DFT results

crystal; system; theory; remark; minimum migration barrier over directions, relative to the bulk value [eV]; migration barrier in the easiest direction minus the bulk's, plus the segregation energy [eV]
diffusion of the Al vacancy along the Σ5 (210)[001] symmetric tilt grain boundary in CsCl-type RuAl; -; RPBE; "not checked against measurements; not relaxed in its magnetic state"; -1.13; -2.16
diffusion of the Co vacancy along the coincidence interface of B20 CoSi(001) with Ti-terminated TiN(111); matched at 6:15 surface cells, rotated by 0°, TiN strained by 1.5% and -2.4%; DFT-r2SCAN; "this method missed its lab check; an idealized interface; the host has moments that may be an artifact; not relaxed in its magnetic state; the saddle's electronic state is unsure; the interface was relaxed in a higher electronic state"; -0.62; -0.89